DFT results

Task: estimate the PET-OMat-S (machine-learned potential) result for Hf3Co2Cu2Au (Ama2).
Answer: energy of formation -0.37 eV per atom

Q: What does PBEsol give for ZrMo2O8 (Pmn21)?
A: The energy of formation is -2.41 eV per atom.

Task: estimate the MACE-MPA-0 (machine-learned potential) result for Sr3Pb2Nb4O15 (P3m1).
Answer: energy of formation -2.68 eV per atom

Q: What does r²SCAN give for the rubidium zinc germanide Rb2ZnGe (Cmcm, #63)?
A: The energy of formation is -0.18 eV per atom.

Q: What does mBEEF give for the La-Zn-Ga-Al compound LaZn2GaAl (Imm2, #44) (remark: doubtful: it includes the strain energy of another functional's geometry)?
A: The energy of formation is -0.53 eV per atom.

Task: estimate the HSE06 result for the Fe-Ir compound Fe3Ir8 (C2/m, #12) (remark: doubtful: it includes the strain energy of another functional's geometry).
Answer: energy of formation -0.14 eV per atom

Q: What does SevenNet-l3i5 (machine-learned potential) give for ordered Ba0.5Sr0.25Ca0.25 (R3m, #160)?
A: The energy of formation is 0.01 eV per atom.

Q: What does MS2 give for the Sc-Pd-Sn compound ScPdSn (P-62m, #189)?
A: The energy of formation is -0.94 eV per atom.

Task: estimate the r²SCAN result for the rubidium manganese oxide RbMnO2 (P-1, #2) (remark: not the ground state).
Answer: energy of formation -1.96 eV per atom

Task: estimate the PBEsol result for the Zr-Ag compound Zr4Ag3 (I4/mmm, #139).
Answer: energy of formation -0.12 eV per atom

Q: What does OFR2 give for V5Si (Cmmm) (remark: doubtful: it includes the strain energy of another functional's geometry)?
A: The energy of formation is -0.26 eV per atom.

Task: estimate the HSE06 result for HgZnSTe (P-4m2, #115) (remark: doubtful: it includes the strain energy of another functional's geometry).
Answer: energy of formation -0.45 eV per atom

Task: estimate the LDA result for LaYScAlO6 (R3, #146) (remark: doubtful: it includes the strain energy of another functional's geometry).
Answer: energy of formation -3.65 eV per atom

Q: What does PBEsol give for the La-Cd-In-Al compound LaCdIn2Al4 (P4/mmm, #123)?
A: The energy of formation is -0.09 eV per atom.

Task: estimate the r²SCAN+SOC result for Ba5Ca (Amm2) (remark: doubtful: it includes the strain energy of another functional's geometry).
Answer: energy of formation 0.04 eV per atom

Task: estimate the HSE06 result for the yttrium tungsten nitride YWN3 (C2/c, #15).
Answer: energy of formation -1.08 eV per atom

Task: estimate the PBEsol result for CsCl-type DyAl.
Answer: energy of formation -0.38 eV per atom

Q: What does r²SCAN give for Pt2Co2SiGe (P4mm, #99)?
A: The energy of formation is -0.32 eV per atom.

Q: What does OFR2 give for the indium zirconium fluoride In2ZrF6 (P-3m1, #164) (remark: doubtful: it includes the strain energy of another functional's geometry)?
A: The energy of formation is -2.78 eV per atom.

Q: What does rMS-RPBEl give for ScAg3As2O8 (C2/m)?
A: The energy of formation is -1.17 eV per atom.

Task: estimate the optPBE-vdW result for the Zr-Ag-Al compound ZrAgAl (P-62m, #189) (remark: doubtful: it includes the strain energy of another functional's geometry).
Answer: energy of formation -0.23 eV per atom

Task: estimate the r²SCAN result for Fe6Co2Pt (Immm).
Answer: energy of formation -0.18 eV per atom

Task: estimate the optPBE-vdW result for the chromium manganese selenide CrMnSe4 (P2/m, #10).
Answer: energy of formation -0.49 eV per atom

Q: What does HSE06 give for the magnesium nickel oxide Mg2NiO4 (Cmmm, #65) (remark: doubtful: it includes the strain energy of another functional's geometry)?
A: The energy of formation is -2.01 eV per atom.